An O atom (bonded to 3 Ga; 3.77 Å from the defect) at interstitial H (charge -1; as H on metal; nearest metals Ga at 1.6 Å, Ga at 2.3 Å, Ga at 3.0 Å, Ga at 3.1 Å and Ga at 3.2 Å) in amorphous Ga2O3 was studied in r2SCAN (remark: such values missed their lab check; a learned potential made the glass; usually not the lowest form at this charge), where its ¹⁷O NMR quadrupolar coupling parameter C_Q equals 5.69 MHz and its quadrupolar asymmetry parameter ηQ equals 0.41.
An ordered substitutional alloy with O occupying 1/8 of the N sites in AlN (P6₃mc) (Al₈N₇O on the wurtzite lattice, uncharged Cm cell, pure shear on (10-10) toward [-12-10], all other stresses held at zero) was studied in r2SCAN (remark: the cell distorts with no load, and only one orientation of that was followed), where its shear stress based on instantaneous area at a shear strain γ of 21% equals 17.5 GPa, its shear stress based on instantaneous area at a shear strain γ of 22.6% equals 17.6 GPa and its shear stress based on instantaneous area at a shear strain γ of 24.5% equals 17.4 GPa.
A Ga atom (bonded to 5 O; 3.48 Å from the defect) at an O vacancy with one H 3.0 Å away (charge +1; as H on metal; the missing O was bonded to 2 In and 2 Ga; the metals nearest to the vacant site are In at 2.2 Å, Ga at 2.4 Å, Ga at 2.4 Å, In at 2.8 Å and Ga at 3.4 Å) in amorphous In-Ga oxide (In:Ga = 1:1) was studied in r2SCAN (remark: not checked against measurements; a learned potential made the glass; without the cell's charged background, about 0.2 eV higher per unit of positive charge; with the core hole its sign may differ), where its initial-state Ga 1s binding energy relative to the average for gallium in the defect-free film equals -0.11 eV and its initial-state contribution to the Ga 1s binding energy shift, referenced to the same atom with no defect present equals -0.12 eV.
Within r2SCAN + transition-state theory, interstitial hydrogen in amorphous indium tungsten zinc oxide (In:W:Zn = 3:1:2) (independent structural model 4 with 155 atoms) (remark: a learned potential made the glass; the activation energy is too high, to judge by measurements on In-Ga-Zn oxides) is found to have a log10 of the defect diffusivity in cm²/s, charge +1, 100 °C of -22.2, a log10 of the defect diffusivity in cm²/s, charge +1, 200 °C of -18.0, a log10 of the defect diffusivity in cm²/s, charge +1, 300 °C of -15.2 and a log10 of the defect diffusivity in cm²/s, charge +1, 400 °C of -13.3.